Computed values

* Mo2WTaGe4Si4 (space group Imm2): DFT (LDA) (remark: doubtful: it includes the strain energy of another functional's geometry) E_mix (ref. WMoGe2Si2 and TaMoGe2Si2, both Amm2) 0.802 meV atom⁻¹